Calculated properties

Within r2SCAN+D3(BJ), a 2D sheet of Ga2InTe3 [No. 12] (2-layer stack) is found to have an E_vac − E_VBM of 5.21 eV.

A neutral H interstitial in Ni5InTe [P4/mmm] (28-atom cell) was studied in r2SCAN+SOC, where its DOS within ~0.4 eV of E_F equals 0.594 states/eV per atom.

Within HISS+SOC, the (110) surface of Sr2OTe [No. 63] (d_slab = 4.1 Å) is found to have a calculated electronic band gap of 2.72 eV.

The (100) surface of Zn2Pt2La [No. 139] (d_slab = 4.0 Å) was studied in r²SCAN, where its mean nearest-neighbour distance equals 2.609 Å, its slab thickness between the outermost nuclei equals 1.901 Å and its smallest interatomic separation equals 2.537 Å.